First-principles data

| Compound | Symmetry | Method | Remark | Formation energy [eV/atom] | experiment |
|---|---|---|---|---|---|
| tetragonal NbCd2Ag | P4/mmm | DFT-r2SCAN | - | 0.05 | - |
| rhombohedral ordered SnSi1.5Ge0.5C2 | R3m | optB88-vdW | - | 0.47 | - |
| orthorhombic Ta4Pd3Pt3 | Cmmm | DFT-HSE06 | - | -0.57 | - |
| Sr2Zn3Ge | Pmm2 | DFT-PBEsol | - | -0.35 | - |
| tetragonal Sc4NiIr3 | I4/mmm | DFT-HSE06 | doubtful: it includes the strain energy of another functional's geometry | -1.06 | - |
| tetragonal Pd2AuAl3 | P4/mmm | DFT-HSE06 | - | -0.81 | - |
| tetragonal CaRhSn5 | P4/mmm | DFT-HSE06 | - | -0.38 | - |
| tetragonal SrMgZrPt2 | I-4m2 | BEEF-vdW | - | -0.79 | - |
| rhombohedral Pt4Au | R-3m | DFT-PBEsol | - | 0.02 | - |
| cubic Ca2NiSbO6 | Fm-3m | DFT-HSE06 | - | -1.84 | - |
| cubic LaPd4Zn | F-43m | PET-OMAD-S (machine-learned potential) | - | -0.55 | - |
| TaN | P63/mmc | r²SCAN+SOC | - | -1.06 | TaN (phase not stated): formation enthalpy = -252.3 kJ/mol (298 K) |